Simulation summary

compound  symmetry  case  theory  remark  result
amorphous In-Ga-Zn oxide (In:Ga:Zn = 2:3:1)  -  Ga atom (bonded to 4 O; 3.12 Å from the defect) at interstitial H (charge -1; as H on metal; nearest metals Zn at 1.6 Å, Ga at 2.6 Å, Ga at 2.7 Å, Ga at 3.1 Å and Ga at 3.1 Å)  HSE06 on r2SCAN geometries  such values missed their lab check; a learned potential made the glass; usually not the lowest form at this charge  quadrupole coupling C_Q of ⁷¹Ga -20.6 MHz
aqueous cleavage of the Ge-O bond of Ge(GeH3)3-OGeH3 (a cluster model of germanium's native oxide) by OH⁻  -  microsolvated by 3 extra waters, 1 mol/L etchant, associative route  LC-ωPBE-D3(BJ)/SMD//B3LYP-D4  this method missed its lab check; rough, as its top isn't a saddle  Gibbs energy barrier at 25 °C (largest rise from the reactants or any minimum reached first) 38.3 kJ/mol; log10 of the Eyring rate per bond in s⁻¹ (25 °C, 1 mol/L of etchant) 6.1
a-Al₂O₃ on a-InGa₃Zn₂O₈  -  Ga atom (bonded to 5 O at 1.86 to 2.09 Å; 5.3 Å into the amorphous InGa3Zn2O8 from the interface) in a stack  hybrid DFT (HSE06)  one small model of the interface  intrinsic-atomic-orbital (IAO) charge of Ga (ground state) 1.02 e
post-reaction complex of the silylation Rh(CH₂CHCH₂)₃ + SiHCl₃ → Rh(CH₂CHCH₂)₂(SiCl₃) + CH₃CHCH₂ in the gas phase  -  spin multiplicity 1  ωB97X-D3(BJ)  -  Rh-C distance (bond that the reaction breaks) 2.24 Å; Rh-C Mayer bond order (bond that the reaction breaks) 1.05; H-Si distance (bond that the reaction breaks) 2.98 Å; H-Si Mayer bond order (bond that the reaction breaks) 0.00; Rh-Si distance (bond that the reaction forms) 2.29 Å; Rh-Si Mayer bond order (bond that the reaction forms) 0.88
BaNi₂P₂  No. 139  relaxed using the r2SCAN functional  LAK  -  ballistic conductance per area (across the (001) plane) 0.353 ×10¹⁵ S/m²; ballistic conductance per area (across the (100) plane) 0.822 ×10¹⁵ S/m²; ballistic conductance per area (across the (110) plane) 0.816 ×10¹⁵ S/m²; ballistic conductance per area (across the (101) plane) 0.799 ×10¹⁵ S/m²; ballistic conductance per area (across the (111) plane) 0.803 ×10¹⁵ S/m²
second intermediate in the aqueous cleavage of the Si-Si bond of SiH2(SiH3)-SiH3 (a cluster model of silicon) by NH2O⁻  -  3 further explicit waters, etchant at 1 mol/L, associative path; at this point: with the bond broken and a new group on the center  B3LYP-D4/C-PCM  -  Si-Si distance (bond to the leaving group) 3.650 Å; Si-O distance (new bond) 1.700 Å; angle between the new bond and the bond to the leaving group 162 degrees
the reaction (Cp)* → cyclo[CCHCHCHCH]* + H* on N/Ti-terminated TiN(100)  -  -  rev-vdW-DF2  this method missed its lab check  activation barrier from the adsorbed reactant 2.11 eV
B-Ta2O5  C2/c  Ti on Ta's site  G0W0 from r2SCAN + r2SCAN relaxation energies  less sure for a partly filled d or f shell; the host's gap is unsure; not converged with the cell's size; not checked against measurements  transition level above valence band (-1/-2) 4.63 eV
amorphous AlOF (a-AlOF)  -  reaction Al* + 3 F* + Sn(acac)2(g) → Al vacancy + AlF2(acac)(g) + SnF(acac)(g) at a top Al atom (originally bonded to 4 F and 2 O), rebuilt surface structure, A_cell = 1.39 nm²  RPBE//r2SCAN+rVV10  r2SCAN+rVV10 missed its lab check on which materials etch; one site of one small amorphous model  overall reaction energy per atom removed 1.59 eV
c-In₂O₃  -  Fᵢ-Hᵢ associate, charge 0, C1 symmetry, local vibrational mode: the highest of 6, mainly a stretch of O-H  DFT (r2SCAN)  -  anharmonic fundamental wavenumber (along this mode alone) 3251 cm-1; anharmonic first-overtone wavenumber 6281 cm-1; anharmonic fundamental wavenumber (with D in place of H) 2406 cm-1; anharmonic H/D wavenumber ratio 1.351; anharmonic change of the wavenumber (from the harmonic one) -6.0 %
amorphous In-Ga-Zn oxide (In:Ga:Zn = 2:1:1)  -  O atom (bonded to 2 In, 1 Ga and 1 Zn; to 3 In and 1 Ga without the defect; 2.55 Å from the defect) at interstitial H (charge -1; as H on metal; nearest metals Zn at 1.6 Å, Zn at 1.7 Å, In at 2.6 Å, Ga at 2.9 Å and Zn at 3.2 Å)  LAK on r2SCAN geometries  such values missed their lab check; a learned potential made the glass; usually not the lowest form at this charge; includes a lasting rearrangement of the glass; the sign means little, as η is near 1  quadrupole coupling C_Q of ¹⁷O -1.55 MHz
gas-phase reaction Al(CH2CHCH2)(N(CH3)2)2 → Al(CH2CHCH2)(N(CH3)2) + N(CH3)2  -  -  PBE0-D3(BJ)  not checked against measurements  reaction enthalpy at 298 K 354.0 kJ/mol; reaction entropy at 298 K and 1 bar 180 J/(mol K)
rutile TiO2 with 2 Er for Ti and 1 O vacancy in 12 formula units  -  lowest arrangement found, stress-free, space group Pm  DFT-PBEsol  not checked against measurements; the rutile cell can't hold a distortion that may lower it; its symmetry isn't settled  lowest zone-center optical phonon (35-atom cell, no LO-TO splitting) 12 cm-1; highest zone-center optical phonon (35-atom cell, no LO-TO splitting) 832 cm-1
monoclinic (P21/c) ZrO2 with Nd on 6.25% of the cation sites and compensating vacancies on 1.56% of the O sites  -  stress-free, one quasi-random Zr30Nd2O63 cell  DFT (LDA)  not checked against measurements  energy relative to the polar Pca21 phase -18.4 meV per formula unit
Ti2P  P-62m  -  optB88-vdW//rev-vdW-DF2  not checked against measurements  formation energy (from solid Ti and black phosphorus) -1.1 eV per atom
Al/Ni-terminated NiAl(110) with one Ni atom 2.1 Å below the surface replaced by H  -  H sits at the side of the vacancy, whose formation is included  rev-vdW-DF2  -  height of H above the clean surface's top atoms -1.23 Å; displacement of H from the lattice site 1.22 Å; distance from H to the nearest Ni 1.56 Å; Bader charge of H -0.58 e; largest displacement of a host atom 0.07 Å
HfO₂ (polar orthorhombic Pca2₁) doped with Mg on 9.38% of the cation sublattice and charge-balanced by vacancies on 4.69% of O sites  -  zero stress, one Hf₂₉Mg₃O₆₁ SQS supercell, coherent switching path through the t-phase  r2SCAN+rVV10  not checked against measurements; the tetragonal structure is distorted; the reversed state isn't stable  barrier to reach the tetragonal phase 26.7 meV per formula unit
TiSi₂O₆ in non-crystalline form  -  reaction Ti-O + H2O → Ti-OH + H-O of one molecule with one Ti-O bond, at a 1.8 Å scissile bond chosen as representative, where the attacked titanium has 5 O ligands and the leaving oxygen binds 1 Si and 1 Ti at 123° to the bond  rev-vdW-DF2 on r2SCAN+rVV10 geometries  not checked against measurements; a learned potential made the glass; other bonds change too; the search is unsure in glasses with a metal  energy of the molecule beside the bond before it reacts (relative to the free gas and the empty glass) -0.57 eV
α-cristobalite SiO2(101) with 4.9 single silanols per nm²  -  reaction O-SiH(NMe2)2* + OH → O-Si(NMe2)2(OH)* + H (ligand's substitution by a radical; following O-H* + SiH(NMe2)3 → O-SiH(NMe2)2* + HNMe2; the grafted Si is bonded to one O of the surface), 1.63 nm² cell  ωB97M-V//r2SCAN+rVV10 with a CCSD(T) cluster correction  not checked against measurements  reaction energy (from the separated reactants to the separated products) -1.65 eV; reaction energy (from the separated reactants to the adsorbed products, before desorption) -1.63 eV; desorption energy of the gaseous product -0.02 eV
precursor complex in the gas-phase ligand metathesis of TiF₄ with AlH(CH₃)₂ giving TiHF₃ and Al(CH₃)₂F  -  spin multiplicity 1  r2SCAN-D4//ωB97X-D3(BJ)  not checked against measurements  enthalpy at 298 K relative to the separated reactants -63.1 kJ/mol
Ag_5 cluster on the clean TaC(100) surface  -  most stable horizontal arrangement  r2SCAN+rVV10  -  shortest Ag-Ag distance within the cluster 2.74 Å; shortest distance to a surface C atom 2.34 Å; net Bader charge on the cluster -0.34 e; net Hirshfeld spin moment on the cluster 0.0 μB; adhesion energy against the free cluster frozen in this shape (positive if bound) 5.51 eV
fourth transition state in the aqueous cleavage of the Si-O bond of SiF3-OSi(OH)3 (a cluster model of SiO2) by F⁻  -  3 further explicit waters, etchant at 1 mol/L, associative path; at this point: Si-O breaks  B3LYP-D4/C-PCM  -  Si-O distance (bond to the leaving group) 2.555 Å; magnitude of the imaginary frequency 32 cm-1
clean W(100)  -  one impact of a neutral 8 eV He atom, incident along the normal, on a line that passes 1.86 Å from W at the top and 1.99 Å from W at the top, slab at 0 K, at the moment of the greatest force on the projectile  RPBE on r2SCAN geometries  not checked against measurements; one trajectory, not a mean  potential energy (relative to the slab at rest and the projectile far away) 6.95 eV
Ir  No. 225  isolated 1.11 nm thick (111) slab, 5-atomic-layer slab, ordered N adsorption on the top side at a coverage of 7.8 × 10¹⁴ atoms/cm², conduction along [101̄] at 300 K  PBEsol on rescaled r2SCAN geometries  not checked against measurements  ballistic conductance per width (Fermi level shifted by -0.2 eV) 20.0 G₀/nm; ballistic conductance per width (Fermi level shifted by -0.1 eV) 20.5 G₀/nm; ballistic conductance per width (Fermi level shifted by +0.1 eV) 19.4 G₀/nm; ballistic conductance per width (Fermi level shifted by +0.2 eV) 20.4 G₀/nm
electron-impact dissociative attachment of OsOF₄ gas forming OsOF₃ and F⁻  -  -  B2GP-PLYP-D3(BJ)//ωB97X-D3(BJ)  not checked against measurements  thermochemical threshold energy at 0 K 0.39 eV
gaseous TiCl3(acac)  -  name: (acetylacetonato)trichlorotitanium  ωB97M-V without VV10//ωB97X-D3(BJ)  not checked against measurements  mean static electronic polarizability 23.0 Å³
WSi₂  -  [11̄0] step on the (110) surface, C11b structure, unreconstructed, one layer high, from the vicinal (3 3 -2) surface with terraces 11.7 Å wide, lowest-energy edge termination in PBEsol at midway chemical potentials, whose least coordinated atom is Si with 5 neighbours, with 1 more Si atom per period than the crystal and its terraces would have, for the Si atom with 9 neighbours within 3.13 Å  DFT-PBEsol  -  outward displacement from the bulk site (normal to the vicinal surface) 0.20 Å; mean change in its bond lengths from the bulk 1.4 %
an O vacancy holding one H in amorphous In-Ga-Zn oxide (In:Ga:Zn = 4:1:1)  -  mean over 3 sites with 4 In around the site, Fermi level at the conduction band minimum, against ½O2 and ½H2  hybrid DFT (HSE06)  a learned potential made the glass; not checked against measurements; some of its traps are shallow in r2SCAN, and may ionise in a larger cell  formation energy (charge -1) 4.96 eV
Ag(111) with a terrace Cl density of 0.9 per nm²  -  etch step *AgCl + *Cl → AgCl2(g) (the Ag is an adatom, and takes Cl from the terrace), A = 1.15 nm² per surface cell  r2SCAN+rVV10  the saddle may be that of another motion  zero-point correction to the activation barrier -0.01 eV
Sc + Te system (two neutral atoms in free space)  -  lowest electronic state found, unrestricted calculation  scalar-relativistic r2SCAN  -  expectation value of S² (0.25 Å apart) 0.79; expectation value of S² (0.3 Å apart) 1.76; expectation value of S² (0.35 Å apart) 0.76; expectation value of S² (0.4 Å apart) 0.76; expectation value of S² (0.45 Å apart) 0.76; expectation value of S² (0.5 Å apart) 0.76
monoclinic ZrO₂  -  Hf_{Zr}-Va_{Zr} associate, ground-state configuration along the migration path  DFT-PBEsol  a rival form or path lies close; not checked against measurements  relaxation volume (charge -4, Fermi level at the valence band top) 11.6 Å³; relaxation volume (charge -4, Fermi level at the conduction band bottom) 7.8 Å³
clean Co(0001)  -  reaction MoCp2H2 → MoH(C5H5)2* + H* (MoCp2H2 = bis(cyclopentadienyl)dihydridomolybdenum), slab cell with a surface area of 0.84 nm²  r2SCAN+rVV10  this method missed its lab check on barriers  transition-state energy (relative to the separated reactants) -1.77 eV